Simulation summary

crystal; case; method; remark; log₁₀ of the upper-bound high-pressure-limit rate coefficient in s⁻¹ at 200 °C; log₁₀ of the upper-bound high-pressure-limit rate coefficient in s⁻¹ at 300 °C; log₁₀ of the upper-bound high-pressure-limit rate coefficient in s⁻¹ at 400 °C
the gas-phase reaction MoCl5(PH3) → MoCl5 + PH3; -; a collision-limit estimate on r2SCAN-D4//PBE0-D3(BJ); not checked against measurements; 10.5; 11.6; 12.3
gas-phase reaction [InH2(OEt)]2 → 2 InH2(OEt); -; a collision-limit estimate on ωB97M-V//PBE0-D3(BJ); not checked against measurements; -3.3; 0.8; 3.7
gas-phase reaction BiH2Br → BiH2 + Br; -; a collision-limit estimate on ωB97M-V//PBE0-D3(BJ); not checked against measurements; -10.5; -5.9; -2.7
gas-phase reaction Rh(iPr-amd)(C2H4)2 → Rh(C2H4)2 + iPr-amd; iPr-amd: N,N'-diisopropylacetamidinato; a collision-limit estimate on PBE0-D3(BJ); not checked against measurements; -11.9; -6.2; -2.2